First-principles data

formula	symmetry	method	remark	result
monoclinic lanthanum ytterbium telluride (La$_2$Yb$_2$Te$_5$)	P2$_1$/m	r²SCAN+rVV10	the magnetic order is undecided	magnetization M 0.03 μB/atom
4H-strontium manganite	P6$_3$/mmc	r²SCAN+U	-	shear modulus of elasticity 82 GPa; Young's modulus (Y) 205 GPa
trigonal rhodium iridium oxide (Rh$_3$Ir$_2$O$_7$)	P3	r2SCAN	the magnetic order is undecided	largest site-resolved magnetic moment 0.41 μB; μ$_{0M}$ 0.13 T; magnitude of the spin polarization at the Fermi level 65 %; E(lowest non-FM order) − E(FM) 0.0 meV per magnetic atom
tetragonal intermetallic V$_2$Sn	I4/mmm	r2SCAN	-	largest site-resolved magnetic moment 1.61 μB; μ$_{0M}$ 0.00 T; magnitude of the spin polarization at the Fermi level 0.00 %
tetragonal lithium iron cobalt arsenide (Li$_8$Fe$_7$CoAs$_8$)	P$\bar{4}$m2	r2SCAN	the magnetic order is undecided	magnetization M 0.00 μB/atom
cubic Sc$_{16}$RuGa$_6$Al$_8$Si	Fm$\bar{3}$m	r2SCAN	-	shear modulus of elasticity 41.5 GPa; Young's modulus (Y) 107 GPa
monoclinic scandium gallium oxide (ScGaO$_2$)	C2/m	r2SCAN	-	theoretical density 4.69 g/cm3; decomposition energy (negative if stable) 86 meV atom⁻¹; crystal binding energy relative to isolated atoms 5.90 eV/atom; DOS at E$_F$ 0.04 per eV per atom
orthorhombic LiMgPO$_4$ (lithium magnesium phosphate)	Pnma	r2SCAN	-	heat of formation -2.77 eV/atom